Calculated properties

[PBEsol ΔSCF on r2SCAN+rVV10 geometries] gaseous 1,3-diisopropyltriazene (Htriaz), C atom (bonded to H, N and 2 C; C-N 1.47 Å, C-C 1.52 Å), in the isolated-molecule limit: core-level C 1s binding energy (from the vacuum level, calibrated to one measured line) = 291.02 eV, core-level C 1s binding-energy shift (relative to C bonded to 4 H in gaseous CH4) = 0.18 eV
[HISS] missing O atom with Cl added, near the boundary of amorphous Al2O3 on amorphous In3GaZn2O8, at a depth of 0.4 Å in amorphous In3GaZn2O8 from interface 1 (remark: one site in one model; not checked against measurements): binding energy (positive if bound) relative to a free Cl atom (charge +1 before and after) = 4.66 eV
[one-shot HSE06 on r2SCAN+rVV10 orbitals and geometries] freestanding (0001)-oriented film of wurtzite AlN (P63mc, 2 cation layers thick), 2×2 slab, F⁻ on the positive side and H⁺ on the negative side, each at a coverage of 3 per 33 Å² (remark: this method missed its lab check; sensitive to the arrangement of H; the k-mesh can miss a band edge): ionisation energy (from the bulk band edge, polarization's positive face) = 9.88 eV, ionisation energy (from the bulk band edge, polarization's negative face) = 5.47 eV
[PBE0-D3(BJ)//ωB97X-D3(BJ)] dissociative ionization of gaseous SbH2Br into SbHBr + H⁺ + 2 e⁻ by electron impact (remark: not checked against measurements): thermochemical threshold energy at 0 K = 16.23 eV
[ωB97M-V//ωB97X-D3(BJ)] ion-pair production in the gas phase (e + TaOCl3 → TaOCl2⁺ + Cl⁻ + e) (remark: not checked against measurements): thermochemical threshold energy at 0 K = 9.97 eV
[HSE06 on r2SCAN geometries] InGaZnO4 in the amorphous phase, Ga atom (bonded to 4 O at 1.81 to 1.91 Å), quenched structure 4, no defects (remark: such values missed their lab check; a learned potential made the glass): quadrupole coupling C_Q of ⁷¹Ga = -13.3 MHz
[harmonic transition-state theory on optB88-vdW//rev-vdW-DF2] scission of Al(C2H5)3Cl* into Al(C2H5)3* and Cl* on γ-TiAl(110) terminated by Al (remark: the same calculation in rev-vdW-DF2 missed its lab check on barriers; only an estimate, as no saddle converged): log10 of the forward rate constant in s⁻¹ (200 °C) = 7.2, log10 of the forward rate constant in s⁻¹ (300 °C) = 8.3, log10 of the forward rate constant in s⁻¹ (400 °C) = 9.0, log10 of the backward rate constant in s⁻¹ (300 °C, per site at unit coverages) = 10.2
[rev-vdW-DF2//r2SCAN+rVV10] α-AlF3(01-12) plus one AlF3 unit, reaction Al* + F* + H(Me2amd)(g) → Al(Me2amd)* + HF(g) (Me2amd = N,N'-dimethylacetamidinate) at the added Al atom (originally bonded to 5 F), 1.92 nm² slab cell (remark: not checked against measurements; a state may be metastable): reaction energy of the ligand's uptake = -0.02 eV